Computed values

| Crystal | Case | Functional | Remark | Filled Kohn-Sham level of H relative to the conduction band minimum (charge -1) [eV] |
|---|---|---|---|---|
| interstitial hydrogen in amorphous indium zinc oxide (In:Zn = 1:1) | mean over 6 sites with 1 In + 1 Zn around the site | HSE | a learned potential made the glass; probably too shallow; leaves out levels buried in the valence band; some of its traps are shallow in r2SCAN, and may ionise in a larger cell | -1.57 |